Calculated properties

r2SCAN predicts that the orthorhombic ReAlGe (001) surface in Cmcm (remark: on (001), next to Re) has an E_FS(H₂ dissociation, adjacent fragments, r²SCAN) of -1.55 eV. RPBE predicts that C49 TiSi₂ in Cmcm (remark: −0.72 eV on another face) has an E_ad of O using RPBE of -1.06 eV.